According to G0W0 from r²SCAN + r²SCAN relaxation energies, the La_Si defect in zincblende SiC (remark: a lower state may be missing; less sure for a partly filled d or f shell; not converged with the cell's size; not checked against measurements) has a (0/+) charge transition level above the VBM of 0.84 eV. According to r²SCAN-D4//ωB97X-D3(BJ), gaseous SeI3 (name: selenium triiodide) (remark: not checked against measurements) has a vertical IE of 8.08 eV, an adiabatic IE of 7.78 eV and an electron affinity (adiabatic) of 3.63 eV. At the CCSD(T)//PBE0-D3(BJ) level, the gas-phase reaction SbCl2(OiPr) → SbCl2 + OiPr (remark: not checked against measurements) shows an enthalpy of bond dissociation at 298 K of 320.5 kJ mol⁻¹. According to transition-state theory on optB88-vdW//r²SCAN+rVV10, the reaction MoO2Cl2 → MoOCl2* + O* on clean Co(0001) (0.84 nm² surface unit cell, gas-phase pressure of 10 Pa) (remark: r2SCAN+rVV10 missed its lab check on sticking probabilities; with estimated vibrations) has a log10 of the forward rate constant from the adsorbed state (s⁻¹) at 250 °C of 5.8. At the ωB97M-V//r²SCAN+rVV10 level, hexafluorobutadiene adsorbed on amorphous SiO2 with 4.1 OH per nm² (molecular adsorbate, areal density 0.69 nm⁻²) (remark: the same calculation in r2SCAN+rVV10 missed its lab check; one small patch, and a learned potential made the glass; the surface is metastable, as it has a lower form) shows an adsorption energy E_ads (negative = exothermic) of -0.73 eV. According to r²SCAN+rVV10, a substrate-free ZrO2 film 3 cation layers thick, cut parallel to the (111) plane of the monoclinic P21/c crystal (double-sided H2O adsorption, 4 per side per 49 Å² cell) (remark: not checked against measurements) has a mean cation–anion bond length in cation layer 1 (numbered from the surface, average of the two faces) of 2.143 Å and a mean cation–anion bond length in cation layer 2 (numbered from the surface, average of the two faces) of 2.138 Å. At the rev-vdW-DF2 level, bond cleavage in adsorbed MoO2Cl yielding MoO2* + Cl* on the Mo/Si termination of tetragonal MoSi2(110) (remark: this method puts whole depositions too far uphill) shows an energy of reaction with all species adsorbed separately of 0.03 eV. According to B3LYP-D4/C-PCM, the silicon nitride wet-etch step in which aqueous F⁻ with NH4⁺ breaks the Si-N bond of the model cluster Si(OH)3-NH2 (with 3 extra water molecules treated explicitly, 1 mol L⁻¹ preassembled etchant, via an associative pathway) (remark: this method missed its lab check; ωB97M-V's Si-N barriers are far below those from measured etch rates) has a Gibbs free energy increase at 25 °C between the two points that define the ωB97M-V barrier of 43.5 kJ mol⁻¹. According to HSE06-D3//r²SCAN+rVV10, hydroxylated α-Al2O3(0001) (15.3 bridging OH per nm²) with adsorbed OCH3 (molecular adsorbate, areal density 0.73 nm⁻²) (remark: not checked against measurements) has an adsorption energy E_ads (negative = exothermic) of -0.46 eV. At the HSE level, substitutional Hf on the Zr site in freestanding 1T-ZrS2 monolayer shows a most stable charge state for E_F at midgap of 0.00 e and a sole stable charge state of 0.00 e. According to RPBE//r²SCAN+rVV10, β-Si3N4(0001) with 6.0 NH2 and 6.0 NH per nm², after adsorbing 4.0 HF per nm² (1.50 nm^2 surface supercell) has a shift of the vacuum level from the unmodified surface, relative to the potential deep in the slab of 0.68 eV. According to B3LYP-D4/C-PCM with no outer waters, the [Co(C2H4NO2)(H2O)4]2+ cation in aqueous media (octahedral, singlet, ligand bound by 1 amine N and 1 carboxyl O; ligand, in any protonation state: glycinate) has a largest harmonic vibrational wave number ν̃ of 3777 1/cm.